Simulation summary

Formula & Case & Theory & Remark & Result \\
\hline
dissociation of an isolated Ga(O)H molecule into GaO and H⁻ upon capture of a free electron & - & CCSD(T)//ωB97X-D3(BJ) & not checked against measurements & thermochemical reaction threshold ΔE(0 K) 2.36 eV \\
amorphous SiO$_2$ with 4.1×10¹⁴ OH/cm² & reaction O-H* + Hf(NMe2)4 → O-Hf(NMe2)3* + HNMe2 (Hf(NMe2)4 = tetrakis(dimethylamido)hafnium) at a full inhibitor layer of butylphosphonic acid (bound by BuPO3H2 + OH* → PC4H10O3* + H2O; 3.4 per nm²), 1.45 nm² cell, gas at 10 Pa & transition-state theory on HSE06-D3(BJ)//r2SCAN+rVV10 & not checked against measurements; from a constrained structure, not a true saddle; one patch of a glass that a learned potential made; the slab has a lower form; with estimated vibrations & log10 of the rate constant from the adsorbed state in s⁻¹ at 250 °C -37.6 \\
amorphous Ga-Zn oxide (Ga:Zn = 5:1) & Zn atom (bonded to 4 O; 3.60 Å from the defect) at an O vacancy (charge 0; the missing O was bonded to 3 Ga; nearest metals Ga at 1.5 Å, Ga at 1.9 Å, Ga at 2.5 Å, Ga at 3.1 Å and Ga at 3.5 Å) & HSE06 on r2SCAN geometries & such values missed their lab check; a learned potential made the glass & zinc-67 quadrupolar coupling C_Q 38.2 MHz \\
IrSi(011) (Si termination, axes b < a < c) with a CH$_3$C adlayer & 1.57 nm² cell & optB88-vdW//rev-vdW-DF2 & not checked against measurements & E$_{form}$ per adsorbate (mean, 0.6 nm⁻², reference states CH$_4$(g), H$_2$(g)) 2.12 eV; E$_{form}$ per adsorbate (mean, 2.5 nm⁻², reference states CH$_4$(g), H$_2$(g)) 2.18 eV \\
bare platinum(111) & reaction MoCl5 → MoCl4* + Cl* at a full inhibitor layer of ethanol (bound by EtOH → C2H5O* + ½ H2; 4.2 per nm²), less one molecule per cell,, 1.67 nm² cell, gas at 10 Pa & transition-state theory on optB88-vdW//r2SCAN+rVV10 & not checked against measurements; from a constrained structure, not a true saddle; the inhibitors move aside, over an unknown barrier; with estimated vibrations & k$_B$ T² d ln k/dT for the reaction from the adsorbed state at 400 °C 0.54 eV; log10 of the rate constant from the adsorbed state in s⁻¹ at 400 °C 9.1; common logarithm of the rate coefficient for the reverse process (per second) at 400 °C 9.3; log10 of the gross forward rate per site in s⁻¹ at 400 °C, not corrected for the reverse reaction 4.1 \\
amorphous InGaZnO4 of low density (5.53 g/cm³) & O atom (bonded to 1 In and 2 Ga; 3.99 Å from the defect) at an O vacancy (charge +2; the missing O was bonded to 2 In and 1 Ga; nearest metals In at 2.2 Å, Ga at 2.3 Å, In at 2.4 Å, In at 3.3 Å and Ga at 3.6 Å) & r2SCAN meta-GGA & not checked against measurements; a learned potential made the glass; without the cell's charged background, about 0.2 eV higher per unit of positive charge; with the core hole its sign may differ & initial-state contribution to the O 1s binding energy shift from the average over O atoms in the defect-free film 0.62 eV; initial-state O 1s core-level shift (CLS) from the same atom's binding energy in the pristine structure -0.13 eV \\
H–Si(100)(2×1) with one Si–H bond per dimer atom & band of the symmetric Mo-O stretch of O bonded to Mo (one mode per cell) at the reacting site after the step Si-H* + MoO2Cl2 → Si-MoO2Cl* + HCl, 1.2 nm² cell & rev-vdW-DF2 & the product may have lower forms & d$_{avg}$ of the bonds involved in the stretching mode 1.698 Å \\
gaseous Y(vinyl)Cl2 & name: dichloro(vinyl)yttrium & CCSD(T)//ωB97X-D3(BJ) & not checked against measurements & vertical ionization energy 9.92 eV; ionization energy (adiabatic, cation rearranged) 8.79 eV; EA (vertical) 0.81 eV; adiabatic electron affinity (AEA) 1.13 eV; anion VDE 1.34 eV \\